harmonic transition-state theory on optB88-vdW//rev-vdW-DF2 gives the reaction CCCC* → CCC* + C* on Ru(0001) (remark: the same calculation in rev-vdW-DF2 missed its lab check on barriers) a log10 of the rate constant of the forward reaction in s⁻¹ at 200 °C of 1.5, a log10 of the rate constant of the forward reaction in s⁻¹ at 300 °C of 3.4, a log10 of the rate constant of the forward reaction in s⁻¹ at 400 °C of 4.8 and a log10 of the reverse rate constant in s⁻¹ at 300 °C, per site at unit coverages of -2.0.
PBE0-D3(BJ)//ωB97X-D3(BJ) gives gaseous MoCp(CO)2 (name: dicarbonyl(cyclopentadienyl)molybdenum) (remark: not checked against measurements) an EA_vert of 1.34 eV, an electron affinity (adiabatic) of 1.58 eV and an anion vertical detachment energy of 1.87 eV.
r2SCAN+rVV10 predicts that the reaction Cl(g) → Cl(surface) on Cl/Si(100), coverage 13.5 Cl nm⁻², adsorbed on the clean p(2×2) buckled-dimer reconstruction (lateral cell area of 1.18 nm²) (remark: this method missed its lab check on metals; a rebuilt layer, which a real surface needn't reach) has a mean ΔE_rxn from zero up to this coverage of -3.53 eV.
r2SCAN-D4//ωB97X-D3(BJ) gives the gas-phase dissociative electron attachment e⁻ + SiCl3(OtBu) → SiCl2(OtBu)⁻ + Cl (remark: not checked against measurements) a minimum energy thermochemically required for the reaction at 0 K of 2.47 eV.
r2SCAN with a full core hole gives an O atom (neighbours In at 2.05 Å (which has 4 O), Zn at 2.10 Å (5 O), In at 2.24 Å (6 O), In at 2.29 Å (6 O)) in amorphous In-Ga-Zn oxide (In:Ga:Zn = 2:1:1) (defect-free, quenched sample 3, 1 eV broadening, energy scale calibrated to ZnO's measured peak) (remark: not checked against measurements; a learned potential made the glass) an oxygen K-edge photoabsorption cross section at peak 1 of 2 of 1.03 Mb and an O K-edge XAS peak cross-section (peak 2 of 2) of 0.73 Mb.
PBEsol ΔSCF on r2SCAN+rVV10 geometries gives an O atom (in C7H9O2Si; bonded to H and Si; accepting an H bond from O, donating an H bond to O) of the adsorbed product of the step O-SiPh(OMe)2* + H2O → O-SiPh(OH)(OMe)* + MeOH (earlier: SiPh(OMe)3 binds at O-H and loses OMe as MeOH) on α-cristobalite SiO₂(101) surface with 4.9 single silanol groups per nm² (at a coverage of 0.61/nm²) (remark: its lab check passed, but had no case like this; the product may have lower forms) a BE(O 1s) relative to E_vac of the surface prior to adsorption (single-line experimental calibration) of 538.35 eV and an oxygen 1s core-electron binding energy shift (ΔCEBE) from the same level in the substrate of 0.41 eV.
HSE06 (relaxed in HSE06) predicts that interstitial oxygen in amorphous indium gallium zinc oxide (In:Ga:Zn = 10:1:1) (relative to (1/2)O₂ with EF at the CB minimum, site whose relaxed q = 0 state is a peroxy group, bonds in Å: first O to Ga 1.87 and In 2.24, second O to In 2.21 and 2.30) (remark: a learned potential made the glass; not checked against measurements, and a related check on crystals missed; one site in one model) has a defect formation energy E^f[X^q] for q = 0 of 0.89 eV, a defect formation energy E^f[X^q] for q = -1 of 1.24 eV and a defect formation energy E^f[X^q] for q = -2 of 0.20 eV.
PBEsol ΔSCF on r2SCAN+rVV10 geometries predicts that an S atom (bonded to H and C, and to Ni of the surface) of intact adsorbed EtSH on pristine NiAl(110) (at a coverage of 1.08/nm²) (remark: its lab check passed, but had no case like this) has a binding energy of the S 2p3/2 photoemission line (zero at the Fermi level, calibrated using one measured line) of 163.67 eV.
r2SCAN-D4/SMD//B3LYP-D4 predicts that the aqueous cleavage of the Si-H bond of Si(SiH3)3-H (a cluster model of silicon) by HO2⁻ (keeping its O-O bond) (associative pathway, 3 additional explicit waters, etchant concentration 1 mol/L) (remark: this method missed its lab check) has a Gibbs free energy barrier at 25 °C (largest rise from the reactants or any preceding minimum) of 62.2 kJ/mol and a log₁₀(k_TST/s⁻¹) per bond (25 °C, [etchant] = 1 M) of 1.9.
r2SCAN+rVV10 predicts that Hf-substituted wurtzite GaN (cation-site fraction 18.8%) with compensating cation vacancies (cation-site fraction 6.25%) (σ = 0, single SQS configuration, Ga₃₆Hf₉N₄₈) has an average Z*_Born(Ga) for directions perpendicular to c of 2.71 e, an average Born effective charge of Ga, ∥ c of 2.80 e, an average Z*_Born(Hf) for directions perpendicular to c of 3.66 e, an average Born effective charge of Hf, ∥ c of 4.35 e, an average Z*_Born(N) for directions perpendicular to c of -2.72 e and an average Born effective charge of N, ∥ c of -2.92 e.
HSE06 gives O interstitial defect in a low-density amorphous InGaZnO₄ network (5.24 g cm⁻³) (at a site where it rests at charge 0 as a peroxide ion, with O bonded to Ga at 1.86 Å, In at 2.18 Å, and O bonded to Zn at 2.02 Å, In at 2.18 Å, Fermi level at the conduction band minimum, against ½O2) (remark: a learned potential made the glass; not checked against measurements, and a related check on crystals missed; one site in one model) a defect formation energy E^f[X^q] for q = 0 of 0.83 eV and a defect formation energy E^f[X^q] for q = -2 of -0.94 eV.
r2SCAN + Boltzmann transport with a constant relaxation time gives tetragonal Ca₄In₂N (space group I4₁/amd) (geometry optimized at the r²SCAN level) (remark: this method missed its lab check on Hall coefficients for a constant mean free path; so anisotropic that a polycrystal's value can lie far from the mean) an ordinary low-field Hall coefficient RH for B ∥ a at 295 K (negative for electrons) of 13.1 ×10⁻¹⁰ m³/C, a weak-field ordinary Hall constant at 295 K for a c-axis field (positive if hole-like) of 3.42 ×10⁻¹⁰ m³/C and a low-field ordinary Hall constant at 295 K, averaged over field directions (positive if hole-like) of 9.84 ×10⁻¹⁰ m³/C.
HSE06 predicts that a C vacancy near the interface of SiO2 on 4H-SiC(11-20) (4H-SiC region, 2.2 Å from interface no. 2, 4 Si in the site's first coordination shell) (remark: one site in one model; the defect moves or rebonds away from this site; this method missed its lab check) has a thermodynamic transition level ε(+2/+1) relative to the 4H-SiC valence band maximum of 0.09 eV, an ε(+2/+1) relative to the conduction band minimum of 4H-SiC, measured downward of 3.04 eV, a (+2/+1) charge transition level above the VBM of amorphous SiO₂ of 2.21 eV, a thermodynamic transition level (+2/+1), energy below the conduction band minimum of amorphous SiO₂ of 5.26 eV, a thermodynamic transition level ε(+1/0) relative to the 4H-SiC valence band maximum of 1.65 eV and an ε(+1/0) relative to the conduction band minimum of 4H-SiC, measured downward of 1.48 eV.
r2SCAN gives an O atom (bonded to 1 In and 3 Zn; 3.68 Å from the defect) at interstitial H (charge -1; as a hydroxyl; nearest metals Zn at 2.0 Å, Zn at 2.2 Å, Zn at 2.6 Å, In at 2.6 Å and Zn at 2.7 Å) in indium zinc oxide (amorphous, 1 In per 3 Zn) (remark: not checked against measurements; a learned potential made the glass; it may ionize in a larger cell; metals trap two of the electrons, and in HSE06 such forms are almost never as stable as charge +1; without the cell's charged background, about 0.2 eV higher per unit of positive charge; with the core hole its sign may differ) an initial-state O 1s core-level shift (CLS) from the mean O binding energy in the defect-free film of 0.22 eV and an initial-state O 1s core-level binding energy shift relative to the same atom in the defect-free structure of -0.23 eV.
PW6B95-D3(BJ)//ωB97X-D3(BJ) predicts that the gas-phase metathesis TiBr₄ + Al(N(CH₃)₂)3 → Ti(N(CH₃)₂)Br₃ + Al(N(CH₃)₂)2Br (remark: not checked against measurements) has a ΔHr(T = 298 K) of -50.8 kJ/mol.
harmonic transition-state theory on RPBE//rev-vdW-DF2 gives the reaction Al(CH3CH(CH2)CH3)2(acac)* → Al(CH3CH(CH2)CH3)(acac)* + CH3CH(CH2)CH3* on Al/Ir-terminated IrAl(110) (acac: acetylacetonate) (remark: DFT didn't follow the whole path) a log10 of the reverse rate constant in s⁻¹ at 300 °C, per site at unit coverages of -3.6 and a log₁₀ of the surface reaction probability per collision from the gas phase at 300 °C of -23.3.